Simulation summary

Task: estimate the HSE06 on r2SCAN geometries result for an O atom (bonded to 1 In and 3 Zn; 2.42 Å from the defect) at interstitial H (charge -1; as H on metal; nearest metals Zn at 1.6 Å, Zn at 1.7 Å, Zn at 2.7 Å, Zn at 2.8 Å and In at 2.8 Å) in amorphous indium zinc oxide with an atomic In:Zn ratio of 1:5 (remark: such values missed their lab check; a learned potential made the glass; usually not the lowest form at this charge).
Answer: C_Q (e²qQ/h) of ¹⁷O 2.33 MHz

Q: What does HSE06 on r2SCAN geometries give for an O atom (of a hydroxyl; neighbours Zn at 2.02 Å (which has 4 O), In at 2.21 Å (6 O), Zn at 2.27 Å (5 O); H at 0.990 Å; 0.99 Å from the defect) at interstitial H (charge +1; as a hydroxyl; nearest metals Zn at 2.4 Å, In at 2.5 Å, Zn at 2.6 Å, In at 2.6 Å and In at 2.7 Å) in amorphous indium zinc oxide with an atomic In:Zn ratio of 1:1 (remark: such values missed their lab check; a learned potential made the glass; the sign means little, as η is near 1)?
A: The C_Q (e²qQ/h) of ¹⁷O is 4.62 MHz and the η (EFG) is 0.88.

Task: estimate the LAK on r2SCAN geometries result for an O atom (bonded to 3 In and 1 Zn at 2.07 to 2.18 Å) in amorphous multicomponent oxide with In, Ga and Zn cations in a mole ratio of 2:1:2 (pristine structure from quench run 4) (remark: such values missed their lab check; a learned potential made the glass).
Answer: C_Q (e²qQ/h) of ¹⁷O 1.47 MHz

Task: estimate the HSE06 on r2SCAN geometries result for an O atom (bonded to 3 Ga; 3.68 Å from the defect) at interstitial H (charge +1; as a hydroxyl; nearest metals Ga at 2.4 Å, Ga at 2.5 Å, Ga at 3.0 Å, Ga at 3.3 Å and Ga at 3.4 Å) in amorphous Ga2O3 (remark: such values missed their lab check; a learned potential made the glass).
Answer: C_Q (e²qQ/h) of ¹⁷O 5.78 MHz